Computed values

We ran optB86b-vdW on Cu9Sn2Rh (Immm) (remark: doubtful: it includes the strain energy of another functional's geometry) and found that its Cu3Sn–Cu3Rh mixing energy (I4/mmm endmembers as reference) is -13.61 meV/atom.